Calculations on As at an interstitial site in cristobalite-like GeSe$_2$ (I-42d) with r2SCAN+rVV10 (remark: this charge state isn't settled) yield a shortest As–Se bond length, q = 0 of 2.38 Å, a shortest As–Ge bond length, q = -1 of 2.43 Å and a shortest As–Ge bond length, q = -2 of 2.43 Å. Calculations on the reaction P-O + H2 → P-H + H-O of one molecule with one P-O bond in Si$_{32}$P$_4$O$_{74}$ supercell representing PSG with Si/P = 8 (scission of a representative 1.59 Å bond, with 4 O around the attacked phosphorus and 2 P subtending 133° at the leaving oxygen) with r2SCAN+rVV10 (remark: barely checked against measurements; the glass is a bond-switching model; probably about 0.2 eV too low, to judge by coupled cluster on molecules; the highest of 2 saddles; the H passes by way of another atom; a higher saddle may lie on the way) yield a transition-state energy relative to the gas-phase molecule and pristine glass of 2.35 eV and a transition-state energy above the molecule's lowest state beside the bond of 2.44 eV. Calculations on interstitial N in a stack of amorphous Al2O3 between TaN(001) electrodes with 4.8 more O per nm² (in the electrode's outer plane at interface 1, 8.0×10¹³ per cm²) with DFT (r2SCAN) (remark: one site in one model; another form of the defect shifts it differently; only its sign was checked against measurements) yield an electron Schottky barrier shift (positive if the effective work function rises) of 0.17 eV. Calculations on antipolar orthorhombic (Pbca) ZrO2 with Si on 6.25% of the cation sites (clamped to the polar phase's (111) plane at 0% biaxial strain, in its own lowest orientation, one quasi-random Zr30Si2O64 cell) with HSE06 on r2SCAN+rVV10 geometries (remark: not checked against measurements) yield a highest occupied state relative to that of the polar Pca2_1 film (anion alignment) of 0.05 eV and a lowest unoccupied level relative to that of the polar Pca21 film, aligned at the anions of -0.27 eV. With RPBE//rev-vdW-DF2, we obtain for the reaction AlF* → Al* + F* on Al/Rh-terminated RhAl(110) an E$_a$ from the adsorbed reactant of 1.73 eV and an energy of the activated complex relative to the reactant in the gas phase of -0.87 eV. With ωB97X-D3(BJ), we obtain for gaseous Si2H6⁻ (doublet, anion of: disilane) (remark: the ion is at best metastable) a shortest Si–H bond length (central atom to ligand) of 1.508 Å, a longest center-to-ligand Si–H distance of 1.559 Å, a Si–Si distance of 2.480 Å, a smallest H-Si-H angle (at the central atom) of 99 degrees, a largest H-Si-H angle (at the central atom) of 104 degrees and a smallest H-Si-Si angle (at the central atom) of 103 degrees. With DFT (r2SCAN), we obtain for an O atom (bonded to 1 In and 3 Zn; 2.64 Å from the defect) at interstitial H (charge -1; as H on metal; nearest metals Zn at 1.7 Å, Zn at 1.7 Å, Zn at 2.6 Å, In at 3.0 Å and Zn at 3.1 Å) in a-In-Zn-O (cation ratio In:Zn = 1:3) (remark: such values missed their lab check; a learned potential made the glass; usually not the lowest form at this charge; includes a lasting rearrangement of the glass) a nuclear quadrupole coupling constant C_Q of ¹⁷O of 3.36 MHz and an EFG asymmetry parameter η of 0.42. With transition-state theory on optB88-vdW//r2SCAN+rVV10, we obtain for the reaction [C4H12NSi]* + Ru(chd)(CO)3 → [C4H12NSi]Ru(chd)(CO)2* + CO (Ru(chd)(CO)3 = tricarbonyl(1,3-cyclohexadiene)ruthenium) at a full inhibitor layer of bis(dimethylamino)dimethylsilane (bound by SiMe2(NMe2)2 + H* → SiC4H12N* + C2H7N; 2.1 per nm²) on a-SiO$_2$ slab with 4.1 surface OH per nm² (surface cell area 1.45 nm², p = 10 Pa) (remark: not checked against measurements; an unconfirmed saddle; one patch of a glass that a learned potential made; the separated products may be too high; the slab has a lower form; with estimated vibrations) a log10 of the site-normalised net rate (s⁻¹) at 150 °C, parallel reactions not considered of -13.1, a log10 of the site-normalised net rate (s⁻¹) at 250 °C, parallel reactions not considered of -10.7 and a log10 of the site-normalised net rate (s⁻¹) at 350 °C, parallel reactions not considered of -9.0. With ωB97X-D3(BJ), we obtain for gaseous Zr(SH)3⁻ (singlet, rearranged, anion of: tris(sulfanyl)zirconium) a Hirshfeld charge q(Zr) of 0.32 e. With rev-vdW-DF2, we obtain for SiHOC(CH$_3$)(CHC(CH$_3$)(O))* → SiH* + acac* on Rh(211) (acac: acetylacetonate) (remark: this method missed its lab check; a bond is so stretched that an adsorbate may be little more than its pieces) an E$_a$ from the adsorbed reactant of 0.32 eV. Calculations on an O atom (bonded to 2 In and 2 Zn at 1.92 to 2.26 Å) in amorphous In-Ga-Zn-O (In:Ga:Zn = 2:1:2) (defect-free, melt-quenched sample 2) with r2SCAN with semicore states (remark: such values missed their lab check; a learned potential made the glass) yield a nuclear quadrupole coupling constant C_Q of ¹⁷O of 1.10 MHz. With r2SCAN+rVV10, we obtain for polar orthorhombic (Pca21) Hf0.5Zr0.5O2 with Sc on 3.12% of the cation sites and Ta on 3.12% of the cation sites (stress-free, one quasi-random Hf15Zr15ScTaO64 cell, uniform polarization reversal through the tetragonal structure) (remark: this method missed its lab check; real films switch at far lower fields) an intrinsic coercive field from max. dE/dP along the path, forward switching of 14.8 MV/cm and an intrinsic switching field from the maximum slope of the energy path, backward of 15.0 MV/cm. With hybrid DFT (HSE06), we obtain for Se substituting for O in periclase (MgO) a shortest Se–O bond length, q = +4 of 1.76 Å, a selenium displacement from the lattice site in the +4 charge state of 1.53 Å, a shortest Se–Mg bond length, q = +1 of 2.35 Å and a selenium displacement from the lattice site in the +1 charge state of 0.00 Å. Calculations on the isolated neutral H–Ni diatomic system (lowest-energy electronic state found) with scalar-relativistic r2SCAN yield an energy of the next electron configuration found above the lowest at 0.4 Å separation of 0.45 eV, an energy of the next electron configuration found above the lowest at 0.45 Å separation of 0.54 eV, an energy of the next electron configuration found above the lowest at 0.5 Å separation of 0.62 eV, an energy of the next electron configuration found above the lowest at 0.6 Å separation of 0.70 eV, an energy of the next electron configuration found above the lowest at 0.7 Å separation of 0.72 eV and an energy of the next electron configuration found above the lowest at 0.8 Å separation of 0.69 eV. Calculations on an F atom (bonded to Si, and to W of the surface; F-Si 1.70 Å, F-surface W 2.22 Å) of intact adsorbed SiF4 on clean W(110) surface (at a coverage of 0.88/nm²) with r2SCAN+rVV10 (remark: partly dissociated, with a bond stretched by over 18%; at best metastable, as a reacted form is lower) yield a height above the topmost non-hydrogen atom of the adsorbate-free surface of 2.2 Å. With BEEF-vdW on rescaled rev-vdW-DF2 geometries, we obtain for Mg in place of one Si atom 4.6 Å below the Si-terminated NiSi2(111) surface (remark: the same calculation in rev-vdW-DF2 missed its lab check on pure metals) a reaction energy ΔE for host + Mg(s) → Mg-substituted host + Si(s) of -0.32 eV.